Simulation summary

(11-20)-oriented AlBN2 surface [P3m1], film thickness 5.7 Å by PBE => ionization potential (IP) 5.14 eV
Ge4SSeTe2 [Pm], 2D sheet, number of layers: 2 by rev-vdW-DF2 (remark: doubtful) => cleavage energy Ecl 0.44 J/m2
InGa2SbAs2 [P3m1] by PBE+D3 (remark: doubtful) => near-Fermi-level density of states (DOS, window half-width ≈ 0.4 eV) 0.049 states/eV per atom
Hf2GeSi3N8 [Pm] by PBE => crystallographic density Dx 5.799 g/cm3, nearest-neighbor distance averaged over all atoms 1.807 Å, lattice parameter a 7.914 Å, length of lattice vector b 3.108 Å, unit-cell parameter c 8.037 Å, interaxial angle β in the conventional cell 114.9 deg
AlB2-type zirconium diboride [P6/mmm], neutral B interstitial, 24-site supercell, μ_Zr at the Zr-rich limit by PBE => formation energy E_f 7.72 eV
NbSSe3Sn [Pm] by MACE-MPA-0 (machine-learned potential) (remark: doubtful: it includes the strain energy of another functional's geometry) => formation energy referenced to the P2/m phases of NbSnS4 and NbSnSe4 -18.48 meV atom⁻¹
TaNbW2S5O3 [Cm] by r2SCAN => crystallographic density Dx 7.269 g/cm3, nearest-neighbor distance averaged over all atoms 2.154 Å, lattice parameter a 7.212 Å, length of lattice vector b 8.450 Å, unit-cell parameter c 6.372 Å, interaxial angle β in the conventional cell 90.91 deg
Ti8Al2C3N3 [P3m1] by PBE => E_f -1.16 eV atom⁻¹
CoCrS2Br2, sheet by HSE06 => largest local spin magnetic moment μ_spin 2.734 Bohr magnetons
alpha-Ga2O3 [R-3c], (0001) surface, 4.5 Å film by HSE06@PBE => calculated lowest direct bandgap 4.039 eV; vs observed: bulk Ga2O3 (α (corundum), R-3c): smallest direct gap = 5.3 eV
Mo3S8W [P-6m2], neutral W-on-Mo antisite defect (site 2 of 2), pure-element reservoirs, 48-atom supercell by PBE+D3(BJ) => formation energy E_f 0.16 eV
Fe6PtPd [P4/mmm] by r2SCAN => near-Fermi-level density of states (DOS, window half-width ≈ 0.4 eV) 0.831 states/eV per atom, spin polarization around the Fermi energy -71.33 %, largest local spin magnetic moment μ_spin 3.027 Bohr magnetons